Calculated properties

At the r2SCAN level, CaYNi4In2 in Pmm2, orthorhombic shows a nearest-neighbour spacing d(Ni–Ni) of 2.47 Å, a nearest-neighbour Ni–In distance of 2.62 Å, a nearest-neighbour Y–Ni distance of 2.64 Å and a nearest-neighbour Ca–Ni distance of 2.71 Å.